Calculated properties

## the gas-phase dissociative ionization e⁻ + Bi(OMe)2 → Bi(OMe) + OCH3⁺ (rearranged) + 2 e⁻
PBE0-D3(BJ)//ωB97X-D3(BJ) results
remark: not checked against measurements
minimum energy thermochemically required for the reaction at 0 K: 9.43 eV

## Pt substituting for one Al atom at a depth of 2.2 Å in Al/Rh-terminated RhAl(110)
rev-vdW-DF2 results
remark: this method missed its lab check on pure metals
E$_{sub}$ (Pt replacing Al, solid Pt and Al as references): 2.72 eV
segregation energy ΔE$_{seg}$ referenced to a like site 4.3 Å beneath the surface (negative values favour this site): -0.02 eV

## bare W(110), reaction AlMe2(OiPr) → AlMe(OiPr)* + Me* (AlMe2(OiPr) = isopropoxodimethylaluminium) at a full inhibitor layer of acetylacetone (enol) (bound by Hacac → C5H7O2* + ½ H2; 2.7 per nm²), 1.48 nm² cell, gas at 10 Pa
transition-state theory on rev-vdW-DF2//r2SCAN+rVV10 results
remark: not checked against measurements; from a constrained structure, not a true saddle; the product can fall back, so it assumes a further step that takes 1 s; with estimated vibrations
base-10 logarithm of the per-site net rate in s⁻¹ at 150 °C, assuming no competing reactions: -18.1
base-10 logarithm of the per-site net rate in s⁻¹ at 250 °C, assuming no competing reactions: -17.7
base-10 logarithm of the per-site net rate in s⁻¹ at 350 °C, assuming no competing reactions: -17.4

## gas-phase reaction SnH3(OSiMe3) → SnH2 + SiMe3(OH)
r2SCAN-D4//PBE0-D3(BJ) results
remark: not checked against measurements
ΔH‡ (298 K), one step: 187.2 kJ mol⁻¹

## bare TiN(100), MoO2Cl2 adsorbed on a full inhibitor layer of butylphosphonic acid (bound by BuPO3H2 → PC4H10O3* + ½ H2; 5.6 per nm²), 1.78 nm² cell
transition-state theory on optB88-vdW//r2SCAN+rVV10 results
remark: not checked against measurements; with estimated vibrations
common logarithm of k$_{des}$ in s⁻¹ for the molecularly adsorbed species leaving intact at 250 °C: 12.3

## Si-N bond breaking by aqueous NH$_4$⁺/HF$_2$⁻ etchant in the Si nitride model cluster Si(NH$_2$)$_3$-NHSiH$_3$, 3 more waters included explicitly, 1 mol dm⁻³ etchant with its components already associated, proceeds associatively
ωB97M-V/SMD//B3LYP-D4 results
remark: this method missed its lab check; in ωB97M-V/SMD it lies below a neighboring minimum, so is no barrier from that side
free energy of the hydrogen-transfer transition state TS2 with respect to the isolated reactants at 25 °C: -11.1 kJ mol⁻¹
Gibbs free energy of the fourth transition state (Si-N bond cleavage) relative to the separated reactants at 25 °C: 3.0 kJ mol⁻¹

## NH$_2$-covered α-cristobalite SiO$_2$(101) (4.9 groups per 100 Å²), reaction N-H* + AlCl3 → N-AlCl2* + HCl (first ligand exchange), cell cross-section 1.63 nm² parallel to the surface
ωB97M-V//r2SCAN+rVV10 with a CCSD(T) cluster correction results
remark: not checked against measurements; the surface is metastable, as it has a lower form
adsorption energy prior to reaction, negative for binding: -2.30 eV
net reaction energy including product desorption, from separated reactants to separated products: -0.93 eV
energy change from separated reactants to products still adsorbed on the surface: -1.31 eV
desorption energy of the volatile product: 0.37 eV

## HMe-amd adsorbed on Al/Ir-terminated IrAl(110), HMe-amd: N,N'-dimethylacetamidine
detailed balance with unit sticking on rev-vdW-DF2 results
remark: this method missed its lab check on binding energies
base-10 logarithm of the desorption rate constant in s⁻¹ at 200 °C: 3.3
base-10 logarithm of the desorption rate constant in s⁻¹ at 300 °C: 6.2
base-10 logarithm of the desorption rate constant in s⁻¹ at 400 °C: 8.3

## an intermediate of the gas-phase ligand exchange TaCl5 + AlH(CH3)2 → TaHCl4 + Al(CH3)2Cl, singlet, with both the old and the new bonds
PW6B95-D3(BJ)//ωB97X-D3(BJ) results
remark: not checked against measurements
ΔH(298 K) relative to separated reactants: -141.1 kJ mol⁻¹

## freestanding (11$\bar{2}$0)-oriented film of wurtzite ZnO (P63mc, 10 cation layers thick), after adsorption of 4 H$_2$O per 29 Å² on each of the two surfaces
PBEsol on r2SCAN+rVV10 geometries results
remark: not checked against measurements; some molecules are loosely bound and turn easily; sensitive to the arrangement of H
vacuum-level difference ΔE$_{vac}$ between the two sides (absolute value): 0.00 eV

## Janus WSSe (S-W-Se from bottom to top) on monolayer MoSe$_2$ with AbA CaC stacking, stacking notation starts at the bottom, capitals mark anions, common in-plane lattice imposed on the layers
HSE06 on r2SCAN+rVV10 geometries results
remark: not checked against measurements
vacuum-aligned VBM at Γ (upper-side vacuum): -4.903 eV
proportion of the valence-band-edge state localised in layer 1 from the bottom: 53 %
proportion of the valence-band-edge state localised in layer 2 from the bottom: 47 %
conduction band edge at K with respect to the vacuum level above the slab: -3.443 eV
projected weight of the lowest-energy conduction band state on layer 1 from the bottom: 0.00 %
projected weight of the lowest-energy conduction band state on layer 2 from the bottom: 100 %

## N (interstitial) at the (111) Al$_3$Sc // (0001) Ti coincidence interface, solute coverage 1 atom per 0.87 nm², 1:4 coincidence cell, 0° rotation, Ti strained -1.6% and -1.6%
r2SCAN results
remark: not checked against measurements; an idealized interface, with no sites tried inside the Ti
interstitial segregation energy from bulk Al$_3$Sc at the lowest-energy segregation site (negative if exothermic): -1.70 eV

## amorphous 3:1:2 indium-gallium-zinc oxide, O atom (bonded to 2 In and 1 Ga at 1.85 to 2.08 Å), quenched, defect-free, sample ID 5
LAK on r2SCAN geometries results
remark: such values missed their lab check; a learned potential made the glass
¹⁷O C_Q: 4.49 MHz

## amorphous 5:1:6 indium-gallium-zinc oxide, O atom (neighbours Zn at 1.95 Å (which has 4 O), Zn at 1.96 Å (4 O), Zn at 1.98 Å (4 O), In at 2.30 Å (5 O)), quenched, defect-free, sample ID 4
r2SCAN results
remark: not checked against measurements; a learned potential made the glass
O 1s binding energy shift in the initial-state approximation, relative to the O mean in the pristine film: 0.29 eV

## ligand-exchange pathway from AlF$_3$ + AlH(CH$_3$)$_2$ to AlHF$_2$ + Al(CH$_3$)$_2$F in the gas phase
collision theory for hard spheres 5 Å across results
remark: not checked against measurements; no saddle was found, and the real rate may be far lower; the pair may be trapped as a complex
decadic logarithm of an upper limit on the reaction rate constant in cm³ per molecule per second at 100 °C in the high-pressure limit: -9.4
decadic logarithm of an upper limit on the reaction rate constant in cm³ per molecule per second at 200 °C in the high-pressure limit: -9.4
decadic logarithm of an upper limit on the reaction rate constant in cm³ per molecule per second at 300 °C in the high-pressure limit: -9.3
decadic logarithm of an upper limit on the reaction rate constant in cm³ per molecule per second at 400 °C in the high-pressure limit: -9.3

## free-standing (001) slab of polar orthorhombic (Pca21) HfO$_2$ with 6 cation layers, 1 HCl added per 26 Å² cell on each of the two surfaces, polar c axis, (+) and (−) faces those of the as-cut slab
r2SCAN on r2SCAN+rVV10 geometries results
remark: not checked against measurements; the film left that phase as it relaxed, and what it became depends on the search; sensitive to the arrangement of H
ΔE$_{vac}$ (P+ surface minus P− surface): 0.57 eV

## perovskite CaTiO$_3$:Y,Al (6 Y_Ca + 6 Al_Ti per 8 f.u.), one quasi-random cell, stress-free, space group Pm, pseudocubic axes a ≤ b ≤ c, single domain at 0 K and fixed strain
LDA results
remark: the same calculation in r2SCAN+rVV10 missed its lab check; the perovskite cell's tilts and polarity may come from its cation order; r2SCAN+rVV10 overestimates undoped CaTiO3's permittivity
lowest eigenvalue of ε(0): 18.5
intermediate principal static dielectric constant: 20.8
maximum static dielectric eigenvalue ε$_{max}$: 23.1

## reaction [HfF(OH)$_3$(H$_2$O)$_2$] (distorted octahedral, S = 0) → [HfF(OH)$_3$(H$_2$O)] (trigonal bipyramidal, S = 0) in water, stoichiometry completed with H₂O(l)
LC-ωPBE-D3(BJ)/SMD//B3LYP-D4 with no outer waters results
remark: not checked against measurements
standard Gibbs energy change at 25 °C: 14.1 kJ mol⁻¹

## CoCl adsorbed on the Si-terminated CoSi$_2$(111) surface pre-covered by 8.1 Cl nm⁻², 1.12 nm² of surface per periodic cell
rev-vdW-DF2 results
remark: the layer rearranges into a higher form than its reference, and a lower one may exist
Bader net charge Q$_{ads}$: -0.37 e
work function change upon adsorption, ΔΦ: -0.25 eV
maximum harmonic vibrational wavenumber of the adsorbate: 406 1/cm

## C$_2$HF⁻ + F fragmentation pathway of electron attachment to an isolated CHF=CF molecule, parent molecule: 1,2-difluorovinyl radical
B2GP-PLYP-D3(BJ)//ωB97X-D3(BJ) results
remark: not checked against measurements
minimum energy thermochemically required for the reaction at 0 K: 2.54 eV

## first transition state in the aqueous cleavage of the Si-As bond of Si(OH)3-AsH2 (a cluster model of arsenic-doped silicon) by HF2⁻, 3 further explicit waters, etchant at 1 mol/L, associative path; at this point: Si-F forms
B3LYP-D4/C-PCM results
internuclear distance of the scissile Si–As bond to the leaving group: 2.364 Å
imag. freq. (abs. value): 134 1/cm
length of the forming Si–F bond: 2.418 Å
angle between the forming bond and the leaving-group bond: 82 °

## Cu on Ir(111)-supported pseudomorphic bilayer Rh (one adatom)
transition-state theory on RPBE with PBEsol's prefactor results
remark: not checked against measurements; the added element's arrangement is assumed
hopping rate per path in the easiest direction at 25 °C: 3.9e+10 s⁻¹
hopping rate per path in the easiest direction at 100 °C: 8.7e+10 s⁻¹

## (10$\bar{1}$0)-oriented AlN whose outermost Al atoms each carry one NH$_2$ and whose outermost N atoms each carry one H, N atom (in H4HfN2; bonded to 2 H and Hf; accepting an H bond from N; one of 2 alike) of the adsorbed product of the step N-H* + N-Hf(NH2)3* → (N)2Hf(NH2)2* + NH3 (earlier: HfCl4 binds at N-H and loses Cl as HCl, then NH3 replaces the grafted group's Cl with NH2, releasing HCl (three times)), at a coverage of 1.08/nm²
r2SCAN ΔSCF on r2SCAN+rVV10 geometries results
remark: not checked against measurements; the product may have lower forms
N 1s core-level shift with respect to N bound to 3 H atoms in gaseous NH$_3$: -3.30 eV
initial-state contribution to the N 1s core-level shift relative to N bonded to 3 H in gas-phase NH$_3$: -0.57 eV
final-state relaxation contribution to the N 1s chemical shift from nitrogen bonded to 3 hydrogen atoms in the free NH$_3$ molecule: -2.73 eV

## CH(SiCl$_3$)CHCHCHCH ring adsorbed on the silicon-terminated (210) face of TiSi (axes ordered b < c < a)
RPBE//rev-vdW-DF2 results
remark: the same calculation in rev-vdW-DF2 missed its lab check
energy of adsorption (negative = exothermic): 0.33 eV
E$_{form}$ using HCl, SiH$_4$, CH$_4$ and H$_2$ gases as references: 4.84 eV

## the aqueous cleavage of the Ge-O bond of Ge(OH)3-OH by F⁻, 3 further explicit waters, etchant at 1 mol/L, associative path
LC-ωPBE-D3(BJ)/SMD//B3LYP-D4 results
remark: this method missed its lab check
Gibbs free energy of the reactant complex relative to the separated reactants at 25 °C: 22.1 kJ mol⁻¹
Gibbs free energy of the first transition state (Ge-F bond formation) relative to the separated reactants at 25 °C: 34.7 kJ mol⁻¹
relative free energy ΔG of the adduct IM1 at 25 °C (separated reactants taken as zero): 20.5 kJ mol⁻¹
ΔG(IM2) relative to isolated reactants (adduct, T = 25 °C): 76.5 kJ mol⁻¹
relative Gibbs energy of TS3 (Ge-O scission and H transfer, 25 °C, separated reactants = 0): 77.5 kJ mol⁻¹
ΔG$_{PC}$ relative to isolated reactants (T = 25 °C): 20.0 kJ mol⁻¹

## amorphous Ga-Zn-O with Ga:Zn = 1:2, O atom (bonded to 2 Ga and 1 Zn; 2.84 Å from the defect) at interstitial H (charge -1; as a hydroxyl; nearest metals Ga at 2.3 Å, Ga at 2.5 Å, Ga at 2.6 Å, Zn at 3.1 Å and Zn at 3.1 Å)
r2SCAN results
remark: such values missed their lab check; a learned potential made the glass; metals trap two of the electrons, and in HSE06 such forms are almost never as stable as charge +1; the sign means little, as η is near 1
¹⁷O C_Q: 4.18 MHz
quadrupolar asymmetry: 0.94

## bare (110) face of molybdenum, reaction MoO2Cl2 → MoOCl2* + O* at a full inhibitor layer of 1-hexyne (bound by BuCCH → C6H9* + ½ H2; 5.9 per nm²), less one molecule per cell,, cell footprint 1.54 nm²
optB88-vdW//r2SCAN+rVV10 results
remark: not checked against measurements; from a constrained structure, not a true saddle; other bonds change too; the top may be a constrained point on the way into the layer
TS energy relative to separated reactants: -0.50 eV
shift of the transition-state energy by the inhibitor, inhibited less uninhibited surface, each at its best site: 4.13 eV

## wurtzite GaN with 25% Sc on the cation sublattice, the Sc atoms filling neighboring basal planes in turn, σ = 0, Ga$_{36}$Sc$_{12}$N$_{48}$ supercell, monodomain
r2SCAN results
remark: not checked against measurements
piezoelectric tensor component e$_{33}$: 0.75 C m⁻²
piezoelectric tensor component e$_{31}$: -0.31 C m⁻²
piezoelectric tensor component e$_{15}$: -0.39 C m⁻²
e$_{31}$,f: -0.56 C m⁻²

## titanium phosphide Ti$_7$P$_4$ in C2/m
rev-vdW-DF2 results
phonon cutoff frequency ν$_{max}$, excluding LO–TO splitting: 460 1/cm
ZPE: 0.049 eV atom⁻¹
vibrational contribution to the molar entropy at 298 K, per mole of formula units: 242.8 J/(mol K)

## aqueous-phase attack of the OH⁻ ion that cleaves the Si–N bond of Si(NH$_2$)$_2$(OH)-NHSiH$_3$ (a cluster representing silicon nitride), associative pathway, 3 additional explicit waters, etchant concentration 1 mol/L
PBE0-D3(BJ)/SMD//B3LYP-D4 results
remark: this method missed its lab check; in ωB97M-V/SMD it lies below a neighboring minimum, so is no barrier from that side
G(TS3, Si-N breaking) − ΣG(isolated reactants) at 25 °C: 56.6 kJ mol⁻¹

## a-Al$_2$O$_3$ (7.2 OH/nm²), reaction HfCpCl3 → Hf(C5H5)Cl2* + Cl* (with one of the surface's OH pulled off it and onto the Hf in the product's settled form; HfCpCl3 = trichloro(cyclopentadienyl)hafnium), cell footprint 1.11 nm²
HSE06-D3(BJ)//r2SCAN+rVV10 results
remark: r2SCAN+rVV10 missed its lab check on barriers; one patch of a glass that a learned potential made; other bonds change too; the saddle may be that of another motion; the slab has a lower form
TS energy relative to separated reactants: -1.11 eV

## an N dangling bond (backed by two Si) near the interface of SiO2 on Si3N4, 6.0 Å into the amorphous Si3N4 from interface 2
r2SCAN results
remark: one site in one model; the glass itself may hold the carrier; the same calculation in HSE06 missed its lab check
(0/-1) charge transition level above the VBM of amorphous Si$_3$N$_4$: 0.80 eV